DFT results

Substitutional Cr on the Si site in 3C-SiC (each chemical potential set to the energy per atom of the pure element) was studied in HSE06 hybrid DFT (remark: a hybrid suits this metal reservoir poorly; not checked against measurements), where its formation energy with Fermi level in mid gap equals 2.66 eV, its most stable charge with Fermi level in mid gap equals 0.00 e, its formation energy with Fermi level at valence band top (charge +1) equals 2.51 eV and its formation energy with Fermi level at valence band top (charge 0) equals 2.66 eV. Within rev-vdW-DF2 with HSE06 band edges, an interstitial Ta atom in zincblende GaAs (each chemical potential set to the energy per atom of the pure element) (remark: a lower state may be missing; not checked against measurements) is found to have a formation energy with Fermi level in mid gap of 4.06 eV and a most stable charge with Fermi level in mid gap of 2 e. Within r2SCAN with HSE06 band edges, substitutional Hf on the Al site in ordered Ga0.125Al0.875N [Cm] (ordered alloy, 4-fold N-coordinated 4b site, mean host bond length 1.89 Å, pure-element chemical potentials) (remark: not checked against measurements) is found to have a formation energy with Fermi level in mid gap of 0.46 eV and a most stable charge with Fermi level in mid gap of 1 e. Within HSE06 hybrid DFT, substitutional Cr on the Al site in wurtzite AlN [P63mc] (each chemical potential set to the energy per atom of the pure element) (remark: a hybrid suits this metal reservoir poorly; not checked against measurements) is found to have a formation energy with Fermi level in mid gap of 3.09 eV, a most stable charge with Fermi level in mid gap of 0.00 e, a formation energy with Fermi level at valence band top (charge +2) of 0.46 eV, a formation energy with Fermi level at valence band top (charge +1) of 0.60 eV, a formation energy with Fermi level at valence band top (charge 0) of 3.09 eV and a formation energy with Fermi level at valence band top (charge -1) of 6.66 eV. Ru on W's site in 2H-WS2 [P63/mmc] (with the pure elements as reservoirs) was studied in rev-vdW-DF2 with HSE06 band edges (remark: not checked against measurements), where its formation energy with Fermi level in mid gap equals 2.87 eV and its most stable charge with Fermi level in mid gap equals 0.00 e. Substitutional Hf on the Ti site in ordered PbZr0.5Ti0.5O3 [R3m] (each chemical potential set to the energy per atom of the pure element) was studied in rev-vdW-DF2 with HSE06 band edges (remark: not checked against measurements), where its formation energy with Fermi level in mid gap equals -1.04 eV and its most stable charge with Fermi level in mid gap equals 0.00 e. Mo on Hf's site in HfO2 [Pca21] (with the pure elements as reservoirs) was studied in r2SCAN with HSE06 band edges (remark: not checked against measurements), where its formation energy with Fermi level in mid gap equals 5.82 eV and its most stable charge with Fermi level in mid gap equals 0.00 e. An interstitial Li atom in CuAu-I Ga0.5Al0.5As (chemically ordered alloy, elemental reservoirs (Δμ_i = 0 for all species)) was studied in r2SCAN with HSE06 band edges (remark: a lower state may be missing; not checked against measurements), where its formation energy with Fermi level in mid gap equals -0.42 eV and its most stable charge with Fermi level in mid gap equals 1 e.